Calculated properties

[LDA] Pt2S2SeTe in P2/m, neutral S antisite on the Se site, 24 atoms per supercell: average DOS within approximately ±0.4 eV of the Fermi level = 0.252 states/eV per atom
[PBEsol] Y6Te3Se2 in C2/m, neutral Y vacancy (next to 3 Se and 3 Te), 33 atoms per supercell: average DOS within approximately ±0.4 eV of the Fermi level = 0.637 states/eV per atom
[r²SCAN] Ba2Pd3Ga4Sn in C222, K at the Ba position, 1-in-6 replacement: average DOS within approximately ±0.4 eV of the Fermi level = 0.481 states/eV per atom
[r²SCAN] Mg6CuGa2 in P-62m, neutral Ga antisite on the Mg site (12-fold site), 27 atoms per supercell: average DOS within approximately ±0.4 eV of the Fermi level = 0.358 states/eV per atom
[r2SCAN+SOC] BaZnAlSi2 in I-4m2, neutral Si vacancy, 25 atoms per supercell: average DOS within approximately ±0.4 eV of the Fermi level = 0.322 states/eV per atom
[PBEsol] LaPdZn in Pnma, Ga at the Zn position, 1-in-8 replacement: average DOS within approximately ±0.4 eV of the Fermi level = 0.633 states/eV per atom
[vdW-DF-cx] alpha-SnO, Sb at the Sn position, x_Sb = 12.5%: average DOS within approximately ±0.4 eV of the Fermi level = 0.138 states/eV per atom
[r²SCAN] Ti3Ag3S8 in R-3m, neutral Ti self-interstitial, 28 atoms per supercell (remark: doubtful: the cells may differ in a second way, such as a distortion that only some of them made, so their differences needn't come from the stated change): average DOS within approximately ±0.4 eV of the Fermi level = 0.433 states/eV per atom
[LDA] G-phase MnAl12, Zn at the Mn position, 1-in-4 replacement: average DOS within approximately ±0.4 eV of the Fermi level = 0.362 states/eV per atom
[r2SCAN+SOC] Hf3NiSi3 in C2/m: average DOS within approximately ±0.4 eV of the Fermi level = 0.414 states/eV per atom
[OFR2] Sc2Pt3CuSi4 in P-4m2, neutral Si self-interstitial, 40 atoms per supercell: average DOS within approximately ±0.4 eV of the Fermi level = 0.357 states/eV per atom
[r²SCAN] AuAg8In3 in P3m1, Li substituting for Ag (site 7 of 8), 1 in 32 (remark: doubtful): average DOS within approximately ±0.4 eV of the Fermi level = 0.236 states/eV per atom
[GFN1-xTB (tight binding)] ordered Ge0.5Si6.5C in Cm, neutral C antisite on the Si site (site 6 of 10), 32 atoms per supercell: average DOS within approximately ±0.4 eV of the Fermi level = 0.167 states/eV per atom
[LDA] C38-type MnAlGe, Sn at the Ge position, x_Sn = 25%: average DOS within approximately ±0.4 eV of the Fermi level = 0.603 states/eV per atom, degree of spin polarisation around E_F = -24.29 %, total magnetic moment per cell = 7.583 μ_B, largest local spin magnetic moment μ_spin = 2.077 μ_B
[PBEsol] Fe3Co4Pt2Ni in P4mm, neutral Co vacancy (site 4 of 4), 40 atoms per supercell: average DOS within approximately ±0.4 eV of the Fermi level = 0.949 states/eV per atom, degree of spin polarisation around E_F = -52.02 %, total magnetic moment per cell = 65.31 μ_B, largest local spin magnetic moment μ_spin = 2.805 μ_B
[r2SCAN+SOC] TaRh2Zn in I4/mmm, Pt substituting for Rh, 1 in 16: average DOS within approximately ±0.4 eV of the Fermi level = 0.322 states/eV per atom